Ga₃Al₂AsN₂P₂ in Cm, no. 8 / PET-OMAD-S (machine-learned potential) / formation energy from the elements: -0.46 eV atom⁻¹
ZrMoTe₄ in Pmmn, no. 59 / PET-MAD-S 1.6 (machine-learned potential) (remark: doubtful: it includes the strain energy of another functional's geometry) / formation energy from the elements: -0.59 eV atom⁻¹
Ag₂CdSnSe₄ in Pm, no. 6 / LDA / formation energy from the elements: -0.21 eV atom⁻¹; vs experimental value: Ag2CdSnSe4 (orthorhombic, Cmc21): formation enthalpy -300.8 kJ/mol (298 K, EMF)
PtAgCu2 in Cmmm / OFR2 / formation energy from the elements: -0.07 eV atom⁻¹
Na₂MoOBr₅ in I4mm, no. 107 / mBEEF (remark: not the ground state; doubtful: it relaxed to a cell whose proportions differ from the given one's by over 8%) / formation energy from the elements: -1.33 eV atom⁻¹
Ti₂V₃C₄ in C2/m, no. 12 / r²SCAN / formation energy from the elements: -0.80 eV atom⁻¹
InGa2BP4 in R3m / r²SCAN+rVV10 (remark: doubtful: it includes the strain energy of another functional's geometry) / formation energy from the elements: -0.21 eV atom⁻¹
CdRhF₆ in R-3, no. 148 / SCAN+rVV10 (remark: doubtful: it includes the strain energy of another functional's geometry) / formation energy from the elements: -2.03 eV atom⁻¹
Mo3Ni in Cmmm / r²SCAN / formation energy from the elements: 0.07 eV atom⁻¹
Zr₂S₃Se in P-3m1, no. 164 / r²SCAN+D3(BJ) / formation energy from the elements: -1.80 eV atom⁻¹
In₃AlAsSb₃ in Amm2, no. 38 / GGA-PBEsol / formation energy from the elements: -0.11 eV atom⁻¹
Pd₂GeO₆ in C2/m, no. 12 / TM (remark: doubtful: it includes the strain energy of another functional's geometry) / formation energy from the elements: -0.86 eV atom⁻¹